Computed values

Calculations on a sheet of W2MoTe3SSe2 with DFT (r2SCAN) yield a calculated energy gap of 1.34 eV.
Calculations on a (001)-oriented surface of diamond-cubic Ge in Fd-3m, cubic (4.3 Å thick hydrogen-passivated film) with DFT-PBEsol (remark: doubtful: it includes the strain energy of another functional's geometry) yield a surface energy γ relative to the bulk crystal and gas-phase H<sub>2</sub> of 0.352 J m⁻².
Calculations on a (110)-oriented surface of rock salt InN (8.2 Å thick film) with MACE-MPA-0 (machine-learned potential) yield a specific surface energy of 1.49 J m⁻².
With DFT-PBE, we obtain for a (110)-oriented surface of Zn<sub>2</sub>AuCo in P4/mmm, tetragonal (4.4 Å thick film) a maximum spin magnetic moment on a single atom of 1.500 μB.
With DFT-PBE, we obtain for Al<sub>3</sub>InMg<sub>2</sub>O<sub>8</sub> in Cm, monoclinic an average bond length from Mg to its 4 closest atoms of 1.961 Å.
With DFT (r2SCAN), we obtain for Ti<sub>8</sub>C<sub>5</sub> in R-3m, rhombohedral a unit-cell parameter a of 6.120 Å and a c-axis length of 14.85 Å. As measured, it has a = 6.115, c = 14.9 Å (trigonal ordered).
Calculations on a substitutional O impurity (site 1 of 2) in graphite (C) in P6<sub>3</sub>/mmc, hexagonal (+3% biaxial strain in the (0001) plane, 1/48 doping) with DFT (LDA) (remark: doubtful: it includes the strain energy of another functional's geometry) yield an energy of substitution of 2.28 eV.
Calculations on a (010)-oriented surface of GaInS<sub>3</sub> in Cm, monoclinic (7.7 Å thick film) with PBE+D3(BJ) (remark: doubtful: it includes the strain energy of another functional's geometry) yield a specific surface energy of 0.50 J m⁻².
Calculations on a neutral native As interstitial in GaIn<sub>2</sub>SbAs<sub>2</sub> in P3m1, trigonal (36 atoms per supercell, pure elements as reference) with DFT-PBE yield a ΔE<sub>f</sub> of 2.23 eV.
With PET-MAD-S 1.6+D3(BJ) (machine-learned potential), we obtain for a two-dimensional crystal of In<sub>2</sub>O<sub>2</sub>ClBr in Pmm2, orthorhombic (2 ML) a cleaving energy of 0.24 J m⁻².
Calculations on a (110)-oriented surface of zinc blende InP (8.4 Å thick film) with CHGNet 0.3.0 (machine-learned potential) yield a specific surface energy of 0.20 J m⁻². Experiment gives it a surface energy of 0.86 J/m² ((110) face, fracture surface energy).
With DFT-PBE, we obtain for Ag substituting for Pb in PbF2 in Fm-3m (1 in 8) a unit-cell parameter a of 5.932 Å, a ⟨d<sub>NN</sub>⟩ (dopant site, 8-fold coordination) of 2.593 Å and a lattice volume change on a per-atom basis of -2.985 %.
With DFT (r2SCAN), we obtain for Ge on the Si site (next to 2 Ni, 1 Pd and 4 Pt) in Ni<sub>3</sub>Pd<sub>2</sub>Pt<sub>3</sub>Si<sub>4</sub> in Pm, monoclinic (sublattice concentration 1/8) an energy of substitution of 0.79 eV.
Calculations on a (100)-oriented surface of ordered Zr<sub>0.5</sub>Ti<sub>0.5</sub>O<sub>2</sub> in Pmn2<sub>1</sub>, orthorhombic (5.8 Å thick film) with DFT-PBEsol yield an electron affinity of 3.47 eV.
With SevenNet-l3i5 (machine-learned potential), we obtain for a (110)-oriented surface of GdS in Fm-3m, cubic (9.8 Å thick film) (remark: not the ground state) a specific surface energy of 0.99 J m⁻².
Calculations on ordered Cd<sub>0.5</sub>Zn<sub>0.5</sub>S in P-4m2, tetragonal with HSE06@PBE yield a calculated largest energy gap near the Fermi level of 2.425 eV and a calculated E<sub>LUMO</sub> − E<sub>HOMO</sub> of 2.425 eV.
Calculations on a sheet of BiSbSTe2 in R3m (3 layers) with PBEsol+D3 (remark: doubtful) yield an ionization potential (IP) of 4.79 eV.
With DFT (LDA), we obtain for H<sub>2</sub>Zn<sub>4</sub>AsPO<sub>10</sub> in P1, triclinic a hole effective mass m<sub>h</sub>* harmonically averaged over directions of 2.546 m_e and an energy of mixing ΔE<sub>mix</sub> (reference states: HZn<sub>2</sub>PO<sub>5</sub> and HZn<sub>2</sub>AsO<sub>5</sub>, both in space group P-1) of 2.441 meV/atom.
With PBEsol+D3(BJ), we obtain for a neutral Cd-on-Se antisite defect (site 1 of 2) in ordered CdS<sub>0.6</sub>Se<sub>0.4</sub> in Cm, monoclinic (30 atoms/cell) (remark: doubtful) a total spin magnetic moment of the cell of 0.000 μB.
With HSE03, we obtain for a neutral As-on-P antisite defect in Al<sub>3</sub>PAsSb in P3m1, trigonal (24 atoms/cell) a calculated largest energy gap near the Fermi level of 0.922 eV and a calculated E<sub>LUMO</sub> − E<sub>HOMO</sub> of 0.922 eV.
With DFT (r2SCAN), we obtain for NbYLa<sub>2</sub>O<sub>7</sub> in Ama2, orthorhombic a theoretical density of 6.049 g/cc, an avg. NN distance r<sub>NN</sub> of 2.119 Å, a unit-cell parameter a of 7.712 Å, a lattice constant b of 7.502 Å, a c-axis length of 10.85 Å and an average bond length from La to its 7 closest atoms of 2.524 Å.
With DFT (LDA), we obtain for a two-dimensional crystal of Ga<sub>3</sub>Te<sub>2</sub>Se in C2/m, monoclinic (thickness 1 layer) a cleaving energy of 0.17 J m⁻².
With DFT (r2SCAN), we obtain for a two-dimensional crystal of GaB<sub>3</sub>N<sub>3</sub>As in Cm, monoclinic (2 ML) (remark: doubtful) a WF of 2.64 eV.
Calculations on N substituting for O (next to 1 Ga) in ZnTlGaO4 in R3m (1 in 16) with SevenNet-l3i5 (machine-learned potential) yield an energy of substitution of 3.71 eV.